Hg2SbBr (space group R3m), on the lattice of Hg2AsBr / PBE+D3(BJ) / avg. NN distance rNN: 2.710 Å / average Sb-site bond length (4 nearest neighbors): 2.638 Å
Ag2Ga2SSe3 (space group P3m1), on the lattice of In2Ga2SSe3 / PBE+D3(BJ) / avg. NN distance rNN: 2.454 Å / average Ag-site bond length (4 nearest neighbors): 2.427 Å
FeB (space group I41/amd), on the lattice of MoB / DFT (PBE) / avg. NN distance rNN: 2.057 Å / average Fe-site bond length (7 nearest neighbors): 2.353 Å
Ti5C2N3 (space group No. 166), -3% biaxial strain in (0001), no Poisson relaxation / DFT (PBEsol) / avg. NN distance rNN: 2.073 Å / shortest Ti–neighbor distance in the first coordination shell: 2.063 Å / maximum distance from Ti to its first-shell neighbors: 2.091 Å
HgPbO3 (space group No. 155), +2% biaxial strain in (0001), no Poisson relaxation / r2SCAN meta-GGA / avg. NN distance rNN: 2.239 Å / shortest Hg–neighbor distance in the first coordination shell: 2.296 Å / maximum distance from Hg to its first-shell neighbors: 2.296 Å
ordered Hf0.25Zr0.5Ti0.25O2 (space group No. 21), +1.5% shear, axes [010] and [100] / DFT (PBEsol) / avg. NN distance rNN: 2.005 Å / shortest Hf–neighbor distance in the first coordination shell: 2.065 Å / maximum distance from Hf to its first-shell neighbors: 2.075 Å
FeTaS4 (space group No. 65), +1% biaxial strain in (001), no Poisson relaxation / DFT (PBE) / avg. NN distance rNN: 2.331 Å / shortest S–neighbor distance in the first coordination shell: 2.252 Å / maximum distance from S to its first-shell neighbors: 2.505 Å
NbNH (space group No. 31), with the lattice vectors of NbNF / r2SCAN meta-GGA / avg. NN distance rNN: 1.914 Å / average H-site bond length (2 nearest neighbors): 2.010 Å
ZnPb (space group No. 187), with the lattice vectors of CdPb / DFT (PBEsol) / avg. NN distance rNN: 3.282 Å / average Zn-site bond length (12 nearest neighbors): 3.331 Å
ordered WS1.5Se0.5, two-dimensional (2D) nanosheet, +2% in-plane biaxial strain / DFT (PBE) / avg. NN distance rNN: 2.452 Å / thickness t measured between outermost atomic centres: 3.257 Å / shortest W–neighbor distance in the first coordination shell: 2.425 Å / maximum distance from W to its first-shell neighbors: 2.561 Å
ordered Al0.75Ga0.25N (space group No. 156), +3% shear, axes [1-100] and [0001] / DFT (PBE) / avg. NN distance rNN: 1.910 Å / shortest N–neighbor distance in the first coordination shell: 1.903 Å / maximum distance from N to its first-shell neighbors: 1.988 Å
Ge4SSe3 (space group Pm), +1% uniaxial strain along [010], other dimensions held / rev-vdW-DF2 / avg. NN distance rNN: 2.540 Å / shortest S–neighbor distance in the first coordination shell: 2.429 Å / maximum distance from S to its first-shell neighbors: 2.516 Å
NbHg (space group No. 51), with the lattice vectors of NbRh / r2SCAN meta-GGA / avg. NN distance rNN: 2.755 Å / average Hg-site bond length (12 nearest neighbors): 2.815 Å
α-quartz GeO2 (space group P3121) / DFT (PBE) (remark: doubtful) / avg. NN distance rNN: 1.780 Å / average Ge-site bond length (4 nearest neighbors): 1.782 Å
Mg2Co3Cu3C2 (space group No. 115), with the lattice vectors of Mg2Co3Pt3C2 / r2SCAN meta-GGA / avg. NN distance rNN: 2.158 Å / average Cu-site bond length (2 nearest neighbors): 2.008 Å
ordered TaWS2Te1.5Se0.5, two-dimensional (2D) nanosheet / DFT (PBEsol) / avg. NN distance rNN: 2.505 Å / thickness t measured between outermost atomic centres: 3.429 Å / unit cell dimension a: 6.752 Å / b-axis lattice constant: 11.72 Å / average Ta-site bond length (6 nearest neighbors): 2.587 Å